First-principles data

With harmonic transition-state theory on optB88-vdW//rev-vdW-DF2, we obtain for the reaction Ru(acac)2(CO)2* → Ru(CH3C(O)CHC(CH2)O)(acac)(CO)2* + H* on Ru(0001) precovered with 5.0 H per nm² (1.59 nm² cell, acac: acetylacetonate) (remark: the same calculation in rev-vdW-DF2 missed its lab check on clean surfaces' barriers; the search may have missed a lower arrangement of the layer; may be too fast, as any rise to the separated fragments isn't counted) a log10 k_fwd (s⁻¹) at 200 °C of 12.7, a log10 k_fwd (s⁻¹) at 300 °C of 12.7 and a log10 k_fwd (s⁻¹) at 400 °C of 12.7.

Calculations on the reaction Mo(acac)2* → Mo(CH3C(O)CC(CH3)O)(acac)* + H* on Mo(110) (acac: acetylacetonate) with harmonic transition-state theory on r²SCAN+rVV10//rev-vdW-DF2 (remark: the same calculation in rev-vdW-DF2 missed its lab check on barriers) yield a log10 k_fwd (s⁻¹) at 200 °C of 0.5, a log10 k_fwd (s⁻¹) at 300 °C of 2.8, a log10 k_fwd (s⁻¹) at 400 °C of 4.4 and a log10(k_rev/s⁻¹) at 300 °C, per site at unit coverages of -2.7.

With harmonic transition-state theory on optB88-vdW//rev-vdW-DF2, we obtain for the dissociation of adsorbed NH₂NH into adsorbed NH₂N and H on Rh(111) (remark: the same calculation in rev-vdW-DF2 missed its lab check on barriers) a log10 k_fwd (s⁻¹) at 200 °C of 1.5, a log10 k_fwd (s⁻¹) at 300 °C of 3.6, a log10 k_fwd (s⁻¹) at 400 °C of 5.1 and a log10(k_rev/s⁻¹) at 300 °C, per site at unit coverages of 1.1.